Relaxed structures from a DFT study of atomic C adsorbed on Si-terminated NiSi2(111) precovered with 7.8 CO per nm²

They can include metastable forms and reference structures, such as a clean host or a free molecule. Learned potentials proposed many of the starting structures, and made any amorphous part.

A slab (C9Ni36O9Si72), relaxed in rev-vdW-DF2 with the first 54 atoms held:
126
Lattice="11.5344 0 0 -5.7672 9.9891 0 0 0 27.5" pbc="T T F"
Si 0 2.22 6
Si 3.845 2.22 6
Si 7.69 2.22 6
Si -1.922 5.55 6
Si 1.922 5.55 6
Si 5.767 5.55 6
Si -3.845 8.879 6
Si 0 8.879 6
Si 3.845 8.879 6
Ni 1.922 1.11 6.785
Ni 5.767 1.11 6.785
Ni 9.612 1.11 6.785
Ni 0 4.44 6.785
Ni 3.845 4.44 6.785
Ni 7.69 4.44 6.785
Ni -1.922 7.769 6.785
Ni 1.922 7.769 6.785
Ni 5.767 7.769 6.785
Si 0 0 7.57
Si 3.845 0 7.57
Si 7.69 0 7.57
Si -1.922 3.33 7.57
Si 1.922 3.33 7.57
Si 5.767 3.33 7.57
Si -3.845 6.659 7.57
Si 0 6.659 7.57
Si 3.845 6.659 7.57
Si 1.922 1.11 9.139
Si 5.767 1.11 9.139
Si 9.612 1.11 9.139
Si 0 4.44 9.139
Si 3.845 4.44 9.139
Si 7.69 4.44 9.139
Si -1.922 7.769 9.139
Si 1.922 7.769 9.139
Si 5.767 7.769 9.139
Ni 0 0 9.924
Ni 3.845 0 9.924
Ni 7.69 0 9.924
Ni -1.922 3.33 9.924
Ni 1.922 3.33 9.924
Ni 5.767 3.33 9.924
Ni -3.845 6.659 9.924
Ni 0 6.659 9.924
Ni 3.845 6.659 9.924
Si 0 2.22 10.709
Si 3.845 2.22 10.709
Si 7.69 2.22 10.709
Si -1.922 5.55 10.709
Si 1.922 5.55 10.709
Si 5.767 5.55 10.709
Si -3.845 8.879 10.709
Si 0 8.879 10.709
Si 3.845 8.879 10.709
Si -1.892 3.31 12.273
Si 1.931 3.296 12.288
Si 5.792 3.336 12.287
Si -3.83 6.65 12.273
Si 0.036 6.65 12.275
Si 3.847 6.657 12.288
Si 5.777 9.946 12.279
Si -1.872 9.974 12.282
Si 1.989 9.982 12.281
Ni 3.874 2.209 13.038
Ni 7.723 2.222 13.025
Ni 1.926 5.518 13.046
Ni -3.813 8.868 13.026
Ni 0.003 2.163 13.063
Ni -1.897 5.539 13.06
Ni 5.774 5.568 13.076
Ni 0.084 8.872 13.064
Ni 3.873 8.854 13.199
Si -1.872 7.774 13.744
Si 1.955 1.089 13.822
Si 5.808 1.11 13.816
Si 0.01 4.391 13.818
Si 3.859 4.429 13.828
Si 7.703 4.441 13.811
Si 9.611 1.099 13.922
Si 1.956 7.714 13.922
Si 5.825 7.773 13.92
Si 0.021 2.107 15.426
Si 3.883 2.201 15.415
Si 7.752 2.272 15.394
Si 1.88 5.493 15.422
Si -1.882 5.584 15.404
Si 5.751 5.574 15.438
Si -3.771 8.811 15.389
Si 0.149 8.89 15.43
Si 3.886 8.834 15.563
Ni -1.791 7.845 16.004
Ni 1.989 1.073 16.135
Ni 5.832 1.156 16.127
Ni -0.015 4.334 16.114
Ni 3.841 4.391 16.134
Ni 7.696 4.494 16.107
Ni 9.605 1.098 16.382
Ni 1.936 7.653 16.393
Ni 5.891 7.749 16.385
Si 3.926 0.004 16.823
Si 1.928 3.287 16.884
Si -1.934 3.374 16.884
Si 5.804 3.355 16.871
Si -3.614 6.653 16.945
Si 7.645 0.075 16.964
Si -0.088 6.54 16.952
Si 3.835 6.504 16.95
Si -5.573 9.961 16.967
C 10.419 0.682 18.17
C 5.155 7.237 18.161
C 1.887 8.548 18.169
C 4.134 0.213 18.641
C -2.603 7.006 18.613
C 2.076 3.144 18.715
C 5.599 3.417 18.697
C 9.183 3.627 18.672
C -1.021 6.571 18.703
O 10.138 0.797 19.313
O 5.41 7.357 19.305
O 1.931 8.258 19.311
O -3.077 7.598 19.552
O 4.245 0.339 19.782
O 5.522 3.404 19.849
O 8.893 3.653 19.787
O -0.523 6.433 19.786
O 2.19 3.067 19.861

A slab (C9Ni36O9Si72), relaxed in rev-vdW-DF2 with the first 54 atoms held:
126
Lattice="11.5344 0 0 -5.7672 9.9891 0 0 0 27.5" pbc="T T F"
Si 0 2.22 6
Si 3.845 2.22 6
Si 7.69 2.22 6
Si -1.922 5.55 6
Si 1.922 5.55 6
Si 5.767 5.55 6
Si -3.845 8.879 6
Si 0 8.879 6
Si 3.845 8.879 6
Ni 1.922 1.11 6.785
Ni 5.767 1.11 6.785
Ni 9.612 1.11 6.785
Ni 0 4.44 6.785
Ni 3.845 4.44 6.785
Ni 7.69 4.44 6.785
Ni -1.922 7.769 6.785
Ni 1.922 7.769 6.785
Ni 5.767 7.769 6.785
Si 0 0 7.57
Si 3.845 0 7.57
Si 7.69 0 7.57
Si -1.922 3.33 7.57
Si 1.922 3.33 7.57
Si 5.767 3.33 7.57
Si -3.845 6.659 7.57
Si 0 6.659 7.57
Si 3.845 6.659 7.57
Si 1.922 1.11 9.139
Si 5.767 1.11 9.139
Si 9.612 1.11 9.139
Si 0 4.44 9.139
Si 3.845 4.44 9.139
Si 7.69 4.44 9.139
Si -1.922 7.769 9.139
Si 1.922 7.769 9.139
Si 5.767 7.769 9.139
Ni 0 0 9.924
Ni 3.845 0 9.924
Ni 7.69 0 9.924
Ni -1.922 3.33 9.924
Ni 1.922 3.33 9.924
Ni 5.767 3.33 9.924
Ni -3.845 6.659 9.924
Ni 0 6.659 9.924
Ni 3.845 6.659 9.924
Si 0 2.22 10.709
Si 3.845 2.22 10.709
Si 7.69 2.22 10.709
Si -1.922 5.55 10.709
Si 1.922 5.55 10.709
Si 5.767 5.55 10.709
Si -3.845 8.879 10.709
Si 0 8.879 10.709
Si 3.845 8.879 10.709
Si -1.903 3.315 12.273
Si 1.929 3.287 12.286
Si 5.778 3.329 12.288
Si 0.038 6.644 12.269
Si -3.839 6.672 12.279
Si 3.853 6.654 12.286
Si -1.867 9.972 12.274
Si 1.995 9.983 12.275
Si 5.78 9.961 12.279
Ni 7.71 2.222 13.018
Ni 1.933 5.511 13.046
Ni -1.91 5.551 13.041
Ni 0.097 8.863 13.048
Ni -0.006 2.176 13.07
Ni 3.86 2.189 13.063
Ni 5.772 5.563 13.067
Ni -3.812 8.904 13.066
Ni 3.88 8.855 13.184
Si -1.871 7.78 13.731
Si 5.809 1.099 13.82
Si -0.002 4.408 13.792
Si 3.861 4.418 13.831
Si 7.704 4.44 13.802
Si 1.932 1.113 13.892
Si 9.6 1.103 13.909
Si 1.973 7.706 13.901
Si 5.833 7.773 13.916
Si 0.009 2.13 15.443
Si 3.889 2.137 15.426
Si 7.741 2.266 15.388
Si 1.89 5.474 15.415
Si -1.895 5.597 15.381
Si 5.758 5.561 15.421
Si -3.715 8.867 15.426
Si 0.208 8.856 15.396
Si 3.891 8.822 15.536
Ni -1.764 7.85 15.99
Ni 5.847 1.13 16.141
Ni -0.044 4.361 16.08
Ni 3.855 4.356 16.135
Ni 7.694 4.488 16.099
Ni 1.958 1.124 16.339
Ni 9.574 1.097 16.364
Ni 1.989 7.623 16.372
Ni 5.931 7.739 16.351
Si 5.811 3.332 16.875
Si -1.948 3.373 16.867
Si 1.917 3.361 16.897
Si 3.876 6.477 16.939
Si -3.588 6.649 16.934
Si -0.064 6.562 16.922
Si -5.669 9.944 16.89
Si -1.712 9.934 16.903
Si 7.646 0.049 16.989
C 2.757 0.642 18.123
C 5.196 7.232 18.136
C 10.409 0.654 18.162
C 1.941 8.503 18.166
C -2.57 6.945 18.617
C 5.772 3.429 18.711
C 1.55 3.625 18.692
C 9.266 3.588 18.674
C -0.97 6.525 18.684
O 2.482 0.773 19.264
O 10.157 0.773 19.309
O 5.449 7.363 19.28
O 2.009 8.193 19.302
O -3.033 7.503 19.576
O 9.049 3.634 19.805
O 1.302 3.798 19.802
O -0.468 6.347 19.758
O 5.811 3.472 19.864

A slab (C9Ni36O9Si72), relaxed in rev-vdW-DF2 with the first 54 atoms held:
126
Lattice="11.5344 0 0 -5.7672 9.9891 0 0 0 27.5" pbc="T T F"
Si 0 2.22 6
Si 3.845 2.22 6
Si 7.69 2.22 6
Si -1.922 5.55 6
Si 1.922 5.55 6
Si 5.767 5.55 6
Si -3.845 8.879 6
Si 0 8.879 6
Si 3.845 8.879 6
Ni 1.922 1.11 6.785
Ni 5.767 1.11 6.785
Ni 9.612 1.11 6.785
Ni 0 4.44 6.785
Ni 3.845 4.44 6.785
Ni 7.69 4.44 6.785
Ni -1.922 7.769 6.785
Ni 1.922 7.769 6.785
Ni 5.767 7.769 6.785
Si 0 0 7.57
Si 3.845 0 7.57
Si 7.69 0 7.57
Si -1.922 3.33 7.57
Si 1.922 3.33 7.57
Si 5.767 3.33 7.57
Si -3.845 6.659 7.57
Si 0 6.659 7.57
Si 3.845 6.659 7.57
Si 1.922 1.11 9.139
Si 5.767 1.11 9.139
Si 9.612 1.11 9.139
Si 0 4.44 9.139
Si 3.845 4.44 9.139
Si 7.69 4.44 9.139
Si -1.922 7.769 9.139
Si 1.922 7.769 9.139
Si 5.767 7.769 9.139
Ni 0 0 9.924
Ni 3.845 0 9.924
Ni 7.69 0 9.924
Ni -1.922 3.33 9.924
Ni 1.922 3.33 9.924
Ni 5.767 3.33 9.924
Ni -3.845 6.659 9.924
Ni 0 6.659 9.924
Ni 3.845 6.659 9.924
Si 0 2.22 10.709
Si 3.845 2.22 10.709
Si 7.69 2.22 10.709
Si -1.922 5.55 10.709
Si 1.922 5.55 10.709
Si 5.767 5.55 10.709
Si -3.845 8.879 10.709
Si 0 8.879 10.709
Si 3.845 8.879 10.709
Si -1.902 3.325 12.276
Si 1.945 3.296 12.272
Si 5.775 3.3 12.278
Si 0.039 6.637 12.275
Si 3.885 6.644 12.276
Si -3.828 6.679 12.285
Si -1.906 9.932 12.291
Si -5.757 9.977 12.285
Si 1.96 9.961 12.284
Ni 0.014 2.215 13.047
Ni 7.709 2.206 13.02
Ni 5.807 5.535 13.035
Ni -1.904 5.551 13.025
Ni 3.845 2.148 13.052
Ni 1.967 5.524 13.065
Ni 0.053 8.839 13.068
Ni 3.869 8.84 13.125
Ni -3.861 8.886 13.152
Si 3.892 4.387 13.743
Si 5.794 1.083 13.815
Si 9.633 1.098 13.829
Si 0.018 4.441 13.796
Si 7.722 4.43 13.804
Si -1.907 7.765 13.837
Si 1.912 1.12 13.92
Si 1.956 7.719 13.9
Si 5.782 7.724 13.938
Si 3.843 2.089 15.425
Si 7.71 2.24 15.366
Si 0.027 2.28 15.425
Si 2.03 5.486 15.419
Si 5.806 5.547 15.417
Si -1.896 5.582 15.388
Si 0.116 8.839 15.425
Si 3.862 8.886 15.478
Si -3.871 8.964 15.522
Ni 3.976 4.293 15.997
Ni 5.825 1.054 16.132
Ni 9.612 1.134 16.143
Ni 7.75 4.445 16.112
Ni 0.019 4.489 16.089
Ni -1.921 7.811 16.138
Ni 1.981 7.686 16.327
Ni 1.882 1.198 16.414
Ni 5.747 7.702 16.387
Si 5.842 3.27 16.819
Si -1.877 3.35 16.873
Si 3.843 6.423 16.949
Si -3.782 6.634 16.866
Si -0.027 6.646 16.86
Si -0.066 0.129 16.971
Si 7.729 0.124 16.985
Si 1.976 3.481 16.959
Si -1.782 9.952 16.965
C 2.065 8.553 18.119
C 2.68 0.769 18.171
C 5.692 8.583 18.152
C 6.085 3.189 18.64
C 3.604 5.436 18.642
C -1.827 3.433 18.708
C 2.408 4.311 18.709
C -3.642 6.313 18.678
C -0.272 6.481 18.676
O 2.439 0.889 19.32
O 2.17 8.238 19.255
O 5.695 8.317 19.303
O 4.341 5.539 19.591
O 6.244 3.163 19.782
O 1.965 3.997 19.779
O 7.995 6.1 19.806
O -0.419 6.363 19.814
O -1.816 3.518 19.86

A slab (C9Ni36O9Si72), relaxed in rev-vdW-DF2 with the first 54 atoms held:
126
Lattice="11.5344 0 0 -5.7672 9.9891 0 0 0 27.5" pbc="T T F"
Si 0 2.22 6
Si 3.845 2.22 6
Si 7.69 2.22 6
Si -1.922 5.55 6
Si 1.922 5.55 6
Si 5.767 5.55 6
Si -3.845 8.879 6
Si 0 8.879 6
Si 3.845 8.879 6
Ni 1.922 1.11 6.785
Ni 5.767 1.11 6.785
Ni 9.612 1.11 6.785
Ni 0 4.44 6.785
Ni 3.845 4.44 6.785
Ni 7.69 4.44 6.785
Ni -1.922 7.769 6.785
Ni 1.922 7.769 6.785
Ni 5.767 7.769 6.785
Si 0 0 7.57
Si 3.845 0 7.57
Si 7.69 0 7.57
Si -1.922 3.33 7.57
Si 1.922 3.33 7.57
Si 5.767 3.33 7.57
Si -3.845 6.659 7.57
Si 0 6.659 7.57
Si 3.845 6.659 7.57
Si 1.922 1.11 9.139
Si 5.767 1.11 9.139
Si 9.612 1.11 9.139
Si 0 4.44 9.139
Si 3.845 4.44 9.139
Si 7.69 4.44 9.139
Si -1.922 7.769 9.139
Si 1.922 7.769 9.139
Si 5.767 7.769 9.139
Ni 0 0 9.924
Ni 3.845 0 9.924
Ni 7.69 0 9.924
Ni -1.922 3.33 9.924
Ni 1.922 3.33 9.924
Ni 5.767 3.33 9.924
Ni -3.845 6.659 9.924
Ni 0 6.659 9.924
Ni 3.845 6.659 9.924
Si 0 2.22 10.709
Si 3.845 2.22 10.709
Si 7.69 2.22 10.709
Si -1.922 5.55 10.709
Si 1.922 5.55 10.709
Si 5.767 5.55 10.709
Si -3.845 8.879 10.709
Si 0 8.879 10.709
Si 3.845 8.879 10.709
Si 7.688 0.014 12.283
Si -1.867 3.335 12.29
Si 1.968 3.301 12.272
Si 5.802 3.337 12.279
Si 0.027 6.641 12.269
Si -3.813 6.67 12.289
Si 3.863 6.653 12.268
Si -1.896 9.96 12.281
Si 5.781 9.963 12.275
Ni 1.952 5.528 13.033
Ni 3.823 8.877 13.018
Ni 0.059 2.176 13.064
Ni 3.894 2.195 13.054
Ni 7.736 2.265 13.072
Ni -1.889 5.569 13.1
Ni 5.79 5.562 13.06
Ni 0.016 8.836 13.089
Ni -3.831 8.887 13.095
Si 5.825 1.09 13.793
Si 9.631 1.1 13.831
Si 0.04 4.409 13.823
Si 3.883 4.42 13.796
Si 5.744 7.781 13.812
Si 2 1.109 13.902
Si 7.712 4.485 13.873
Si 1.939 7.73 13.888
Si -1.908 7.782 13.943
Si 0.091 2.095 15.411
Si 3.97 2.191 15.429
Si 7.739 2.351 15.415
Si -1.795 5.522 15.441
Si 2.02 5.475 15.389
Si 5.821 5.517 15.437
Si 3.731 8.894 15.377
Si 0.089 8.816 15.462
Si -3.882 8.889 15.452
Ni 5.898 1.071 16.071
Ni 0.093 4.328 16.135
Ni 3.943 4.382 16.098
Ni 5.697 7.799 16.091
Ni 9.619 1.126 16.16
Ni 2.031 1.081 16.348
Ni 7.778 4.538 16.291
Ni 1.934 7.647 16.321
Ni -1.928 7.788 16.361
Si 3.995 0.03 16.868
Si 2.026 3.334 16.891
Si 0.106 6.455 16.943
Si 3.907 6.585 16.862
Si 7.614 6.738 16.854
Si 5.633 9.92 16.945
Si -1.751 3.242 16.959
Si 5.835 3.278 17.039
Si 7.747 0.45 17.233
C 1.928 8.625 18.041
C 1.211 0.58 18.13
C 8.567 4.17 18.1
C -1.165 7.261 18.131
C 7.137 7.063 18.621
C 4.361 0.355 18.651
C 2.268 3.526 18.703
C 4.01 6.253 18.667
C 7.518 1.526 18.842
O 8.405 4.552 19.212
O 1.866 8.33 19.192
O 1.505 0.637 19.278
O -1.413 7.388 19.282
O 6.953 7.36 19.718
O 4.56 0.53 19.771
O 2.417 3.6 19.845
O 4.087 6.087 19.808
O 7.386 1.529 19.99

A slab (C10Ni36O9Si72), relaxed in rev-vdW-DF2 with the first 54 atoms held:
127
Lattice="11.5344 0 0 -5.7672 9.9891 0 0 0 27.5" pbc="T T F"
Si 0 2.22 6
Si 3.845 2.22 6
Si 7.69 2.22 6
Si -1.922 5.55 6
Si 1.922 5.55 6
Si 5.767 5.55 6
Si -3.845 8.879 6
Si 0 8.879 6
Si 3.845 8.879 6
Ni 1.922 1.11 6.785
Ni 5.767 1.11 6.785
Ni 9.612 1.11 6.785
Ni 0 4.44 6.785
Ni 3.845 4.44 6.785
Ni 7.69 4.44 6.785
Ni -1.922 7.769 6.785
Ni 1.922 7.769 6.785
Ni 5.767 7.769 6.785
Si 0 0 7.57
Si 3.845 0 7.57
Si 7.69 0 7.57
Si -1.922 3.33 7.57
Si 1.922 3.33 7.57
Si 5.767 3.33 7.57
Si -3.845 6.659 7.57
Si 0 6.659 7.57
Si 3.845 6.659 7.57
Si 1.922 1.11 9.139
Si 5.767 1.11 9.139
Si 9.612 1.11 9.139
Si 0 4.44 9.139
Si 3.845 4.44 9.139
Si 7.69 4.44 9.139
Si -1.922 7.769 9.139
Si 1.922 7.769 9.139
Si 5.767 7.769 9.139
Ni 0 0 9.924
Ni 3.845 0 9.924
Ni 7.69 0 9.924
Ni -1.922 3.33 9.924
Ni 1.922 3.33 9.924
Ni 5.767 3.33 9.924
Ni -3.845 6.659 9.924
Ni 0 6.659 9.924
Ni 3.845 6.659 9.924
Si 0 2.22 10.709
Si 3.845 2.22 10.709
Si 7.69 2.22 10.709
Si -1.922 5.55 10.709
Si 1.922 5.55 10.709
Si 5.767 5.55 10.709
Si -3.845 8.879 10.709
Si 0 8.879 10.709
Si 3.845 8.879 10.709
Si 7.697 0.012 12.293
Si -1.877 3.324 12.28
Si 1.978 3.299 12.273
Si 5.821 3.322 12.294
Si -3.826 6.669 12.276
Si 0.03 6.668 12.274
Si 3.872 6.669 12.27
Si 5.771 9.943 12.275
Si -1.879 9.955 12.297
Ni 0.061 2.154 13.025
Ni 3.909 2.191 13.047
Ni 1.975 5.54 13.004
Ni -1.916 5.579 13.024
Ni 7.758 2.251 13.079
Ni 5.798 5.548 13.052
Ni -3.823 8.872 13.093
Ni 0.037 8.852 13.13
Ni 3.816 8.876 13.098
Si 0.017 4.427 13.671
Si 3.884 4.423 13.825
Si 5.757 7.769 13.837
Si 1.997 1.097 13.888
Si 5.856 1.099 13.862
Si 9.662 1.109 13.917
Si 7.737 4.476 13.915
Si 1.93 7.715 13.979
Si -1.889 7.763 13.957
Si 1.968 5.484 15.333
Si 0.129 2.145 15.352
Si 3.958 2.177 15.421
Si 5.775 5.542 15.431
Si -1.864 5.564 15.396
Si 7.868 2.324 15.461
Si -3.889 8.903 15.45
Si 3.718 8.901 15.49
Si 0.097 8.789 15.556
Ni 0.008 4.385 15.864
Ni 5.934 1.109 16.137
Ni 3.869 4.378 16.143
Ni 5.697 7.778 16.121
Ni 9.768 1.179 16.299
Ni 7.701 4.523 16.291
Ni -1.966 7.814 16.31
Ni 2.039 1.14 16.352
Ni 1.916 7.563 16.474
Si 3.988 0.033 16.857
Si 5.817 3.307 16.887
Si 3.917 6.558 16.928
Si 7.626 6.725 16.858
Si 1.933 3.384 17.003
Si 5.731 9.889 16.971
Si 7.813 0.447 17.244
Si 0.411 5.979 17.447
Si -1.141 3.177 17.487
C 0.457 4.135 17.9
C 8.767 4.212 17.955
C -1.114 7.132 17.993
C 1.293 0.663 18.132
C 1.886 8.635 18.119
C 4.411 0.342 18.632
C 5.672 3.475 18.712
C 7.253 7.013 18.664
C 4.054 6.341 18.752
C 7.75 1.424 18.926
O 8.568 4.617 19.069
O -1.335 7.424 19.131
O 1.57 0.772 19.279
O 1.78 8.394 19.279
O 4.624 0.561 19.742
O 7.057 7.301 19.759
O 5.56 3.615 19.854
O 4.114 6.24 19.899
O 7.73 1.357 20.078

A slab (C10Ni36O9Si72), relaxed in rev-vdW-DF2 with the first 54 atoms held:
127
Lattice="11.5344 0 0 -5.7672 9.9891 0 0 0 27.5" pbc="T T F"
Si 0 2.22 6
Si 3.845 2.22 6
Si 7.69 2.22 6
Si -1.922 5.55 6
Si 1.922 5.55 6
Si 5.767 5.55 6
Si -3.845 8.879 6
Si 0 8.879 6
Si 3.845 8.879 6
Ni 1.922 1.11 6.785
Ni 5.767 1.11 6.785
Ni 9.612 1.11 6.785
Ni 0 4.44 6.785
Ni 3.845 4.44 6.785
Ni 7.69 4.44 6.785
Ni -1.922 7.769 6.785
Ni 1.922 7.769 6.785
Ni 5.767 7.769 6.785
Si 0 0 7.57
Si 3.845 0 7.57
Si 7.69 0 7.57
Si -1.922 3.33 7.57
Si 1.922 3.33 7.57
Si 5.767 3.33 7.57
Si -3.845 6.659 7.57
Si 0 6.659 7.57
Si 3.845 6.659 7.57
Si 1.922 1.11 9.139
Si 5.767 1.11 9.139
Si 9.612 1.11 9.139
Si 0 4.44 9.139
Si 3.845 4.44 9.139
Si 7.69 4.44 9.139
Si -1.922 7.769 9.139
Si 1.922 7.769 9.139
Si 5.767 7.769 9.139
Ni 0 0 9.924
Ni 3.845 0 9.924
Ni 7.69 0 9.924
Ni -1.922 3.33 9.924
Ni 1.922 3.33 9.924
Ni 5.767 3.33 9.924
Ni -3.845 6.659 9.924
Ni 0 6.659 9.924
Ni 3.845 6.659 9.924
Si 0 2.22 10.709
Si 3.845 2.22 10.709
Si 7.69 2.22 10.709
Si -1.922 5.55 10.709
Si 1.922 5.55 10.709
Si 5.767 5.55 10.709
Si -3.845 8.879 10.709
Si 0 8.879 10.709
Si 3.845 8.879 10.709
Si 7.701 0.001 12.298
Si -1.881 3.324 12.28
Si 1.977 3.295 12.273
Si 5.822 3.311 12.296
Si -3.825 6.663 12.265
Si 0.031 6.663 12.276
Si 3.876 6.664 12.27
Si 5.77 9.944 12.275
Si -1.883 9.951 12.283
Ni 0.048 2.158 13.011
Ni 3.905 2.177 13.046
Ni 1.979 5.535 13.014
Ni -1.92 5.582 13.029
Ni 7.764 2.238 13.082
Ni 5.799 5.542 13.059
Ni -3.817 8.866 13.053
Ni 0.019 8.852 13.116
Ni 3.821 8.866 13.119
Si 0.016 4.419 13.67
Si 3.886 4.412 13.822
Si 5.776 7.772 13.837
Si 1.979 1.083 13.891
Si 5.852 1.091 13.866
Si 9.673 1.094 13.943
Si 7.732 4.472 13.919
Si 1.914 7.714 13.969
Si -1.904 7.77 13.978
Si 0.115 2.134 15.346
Si 3.955 2.172 15.421
Si 2.005 5.511 15.353
Si -1.855 5.561 15.398
Si 5.75 5.564 15.438
Si -3.881 8.909 15.432
Si 7.876 2.311 15.459
Si 0.091 8.79 15.548
Si 3.735 8.835 15.502
Ni 0.019 4.39 15.848
Ni 5.934 1.11 16.138
Ni 3.874 4.371 16.137
Ni 5.73 7.792 16.119
Ni 2.042 1.138 16.31
Ni 9.753 1.147 16.313
Ni 7.705 4.517 16.275
Ni -1.957 7.805 16.33
Ni 1.911 7.588 16.451
Si 3.98 0.035 16.856
Si 5.82 3.308 16.859
Si 7.629 6.72 16.863
Si 1.94 3.373 16.979
Si 3.931 6.552 17.041
Si 7.804 0.467 17.279
Si 5.45 9.715 17.273
Si 0.422 5.968 17.437
Si -1.123 3.165 17.457
C 0.471 4.12 17.881
C 8.78 4.189 17.93
C 1.277 0.623 18.041
C -1.109 7.107 18.003
C 1.803 8.643 18.101
C 4.394 0.358 18.636
C 5.623 3.527 18.678
C 7.277 6.932 18.692
C 7.704 1.438 18.958
C 4.667 9.189 18.971
O 8.581 4.576 19.051
O -1.346 7.37 19.144
O 1.588 0.725 19.188
O 1.573 8.381 19.239
O 4.641 0.529 19.746
O 5.51 3.718 19.81
O 7.08 7.197 19.791
O 7.652 1.383 20.11
O 4.74 9.156 20.12

A slab (C10Ni36O9Si72), relaxed in rev-vdW-DF2 with the first 54 atoms held:
127
Lattice="11.5344 0 0 -5.7672 9.9891 0 0 0 27.5" pbc="T T F"
Si 0 2.22 6
Si 3.845 2.22 6
Si 7.69 2.22 6
Si -1.922 5.55 6
Si 1.922 5.55 6
Si 5.767 5.55 6
Si -3.845 8.879 6
Si 0 8.879 6
Si 3.845 8.879 6
Ni 1.922 1.11 6.785
Ni 5.767 1.11 6.785
Ni 9.612 1.11 6.785
Ni 0 4.44 6.785
Ni 3.845 4.44 6.785
Ni 7.69 4.44 6.785
Ni -1.922 7.769 6.785
Ni 1.922 7.769 6.785
Ni 5.767 7.769 6.785
Si 0 0 7.57
Si 3.845 0 7.57
Si 7.69 0 7.57
Si -1.922 3.33 7.57
Si 1.922 3.33 7.57
Si 5.767 3.33 7.57
Si -3.845 6.659 7.57
Si 0 6.659 7.57
Si 3.845 6.659 7.57
Si 1.922 1.11 9.139
Si 5.767 1.11 9.139
Si 9.612 1.11 9.139
Si 0 4.44 9.139
Si 3.845 4.44 9.139
Si 7.69 4.44 9.139
Si -1.922 7.769 9.139
Si 1.922 7.769 9.139
Si 5.767 7.769 9.139
Ni 0 0 9.924
Ni 3.845 0 9.924
Ni 7.69 0 9.924
Ni -1.922 3.33 9.924
Ni 1.922 3.33 9.924
Ni 5.767 3.33 9.924
Ni -3.845 6.659 9.924
Ni 0 6.659 9.924
Ni 3.845 6.659 9.924
Si 0 2.22 10.709
Si 3.845 2.22 10.709
Si 7.69 2.22 10.709
Si -1.922 5.55 10.709
Si 1.922 5.55 10.709
Si 5.767 5.55 10.709
Si -3.845 8.879 10.709
Si 0 8.879 10.709
Si 3.845 8.879 10.709
Si 7.699 0.031 12.28
Si -1.884 3.331 12.281
Si 1.968 3.284 12.29
Si 5.856 3.304 12.308
Si 3.878 6.632 12.25
Si -3.831 6.677 12.268
Si 0.021 6.672 12.271
Si -1.882 9.974 12.295
Si 5.763 9.972 12.269
Ni 1.965 5.534 12.98
Ni 5.815 5.532 13.042
Ni -1.928 5.586 13.004
Ni 3.811 8.833 13.026
Ni 0.028 2.171 13.089
Ni 3.929 2.192 13.054
Ni -3.828 8.899 13.071
Ni 0.038 8.864 13.132
Ni 7.796 2.242 13.173
Si 0.002 4.448 13.685
Si 3.887 4.426 13.8
Si 5.769 7.758 13.782
Si 1.978 1.144 13.891
Si 5.866 1.11 13.9
Si 9.664 1.068 13.919
Si 1.925 7.686 13.928
Si -1.911 7.766 13.9
Si 7.745 4.478 13.952
Si 1.974 5.465 15.288
Si 3.681 8.903 15.348
Si 3.955 2.167 15.412
Si -1.874 5.591 15.373
Si 5.76 5.614 15.411
Si -3.936 8.96 15.406
Si -0.057 2.132 15.532
Si 0.031 8.801 15.501
Si 7.989 2.399 15.676
Ni 0.013 4.441 15.882
Ni 3.882 4.394 16.11
Ni 5.617 7.887 16.076
Ni -2.009 7.832 16.247
Ni 5.973 1.126 16.252
Ni 2.005 1.207 16.332
Ni 7.681 4.647 16.335
Ni 1.886 7.54 16.434
Si 3.889 0.023 16.81
Si 7.915 0.075 16.78
Si 5.825 3.371 16.845
Si 3.901 6.571 16.912
Si 7.558 6.842 16.854
Si 1.93 3.455 17.009
Si 5.724 9.977 16.994
Ni 9.754 1.469 17.173
Si 0.42 6.116 17.41
Si -1.107 3.565 17.649
C 0.558 4.335 17.96
C -1.181 7.155 17.96
C 1.376 0.648 18.136
C 5.18 0.623 18.071
C 8.674 4.407 18.076
C 1.93 8.624 18.075
C 7.125 7.201 18.63
C 5.567 3.537 18.666
C 4.045 6.369 18.737
C 9.423 1.237 18.905
O -1.471 7.385 19.095
O 5.478 0.627 19.215
O 8.281 4.55 19.199
O 1.842 8.488 19.247
O 1.74 0.709 19.259
O 6.921 7.42 19.74
O 5.391 3.629 19.799
O 4.057 6.313 19.889
O 9.242 1.109 20.035
